ωB97M-V//ωB97X-D3(BJ) run on gas-phase dissociative ionization e⁻ + Hf(NH2)3(NMe2) → Hf(NH2)3⁺ + NMe2 + 2 e⁻ (remark: not checked against measurements) finished: thermochemical threshold energy at 0 K = 9.83 eV
harmonic transition-state theory on r²SCAN+rVV10//rev-vdW-DF2 run on N2H4(a) → NH2NH(a) + H(a) on the Cu(111) facet (remark: the same calculation in rev-vdW-DF2 missed its lab check on barriers) finished: log10 of the forward rate constant in s⁻¹ (200 °C) = 1.3, log10 of the forward rate constant in s⁻¹ (300 °C) = 3.2, log10 of the forward rate constant in s⁻¹ (400 °C) = 4.5, log10 of the backward rate constant in s⁻¹ (300 °C, per site at unit coverages) = 2.0, log10 of the reaction probability per collision from the gas (300 °C) = -4.5
B3LYP-D4/C-PCM run on third transition state in the aqueous cleavage of the Si-N bond of Si(OSiH3)2(NH2)-NHSiH3 (a cluster model of silicon oxynitride) by F⁻, 3 further explicit waters, etchant at 1 mol/L, associative path; at this point: Si-O forms and H transfer finished: Si-N distance (bond to the leaving group) = 1.755 Å, magnitude of the imaginary frequency = 90 cm-1, Si-O distance (forming bond) = 2.628 Å, angle between the forming bond and the bond to the leaving group = 83 degrees
B2GP-PLYP-D3(BJ)//ωB97X-D3(BJ) run on gas-phase dissociative ionization e⁻ + Ir(NMe2) → Ir + NMe2⁺ + 2 e⁻ (remark: not checked against measurements; a ground state's spin is unsure; the ion is taken intact, though it has a lower isomer) finished: thermochemical threshold energy at 0 K = 11.75 eV